Si⁰–Si²⁺–O pathway for silicon migration (entry 11, Si–Si distance of 2.33 Å and Si–O–Si angle of 138°) in model A of the interface between (001) silicon and SiO$_2$; PET-MAD (a learned potential); defect formation energy relative to the atom in c-Si 3.35 eV
As hopping along Si²⁺-O-Si⁴⁺ at a Si(111)/SiO2 interface, model A (across 5: Si-O-Si 130°) at +0.4% strain; HSE06; defect formation energy relative to the atom in c-Si 2.71 eV; ΔE of the hop -0.120 eV; hopping barrier 0.92 eV
B migrating along the Si⁴⁺-O-Si⁴⁺ bridge in amorphous SiO$_2$ (model G, site 1, Si-O-Si bond angle 117°); HSE06; defect formation energy relative to the atom in c-Si 2.30 eV; ΔE of the hop 0.430 eV; hopping barrier 1.49 eV
O diffusion via O-Si⁴⁺-O around site 80 in model D of amorphous SiO$_2$ (Si-O-Si bond angles of 128° and 124°); r2SCAN (CP2K, relaxed); defect formation energy relative to the atom in c-Si 4.12 eV
Ge jump along Si(0)-Si(2+)-O in model A of the SiO$_2$/Si(001) interface (entry 38, with Si-Si bond length 2.34 Å and Si-O-Si bond angle 143°); HSE06 (CP2K, on relaxed structures, arrangements: 3, auxiliary basis: admm-tzp, force limit: 0.015); defect formation energy relative to the atom in c-Si 4.94 eV
P hopping along Si³⁺-O-Si⁴⁺ at a Si(110)/SiO2 interface, model B (across 26: Si-O-Si 138°); PET-MAD (a learned potential); defect formation energy relative to the atom in c-Si 4.21 eV
S migration along the Si¹⁺–O–Si⁴⁺ path at the Si(110)/SiO$_2$ interface (model C, crossing 10, ∠Si–O–Si = 135°); HSE06 (CP2K, on relaxed structures); defect formation energy relative to the atom in c-Si 0.87 eV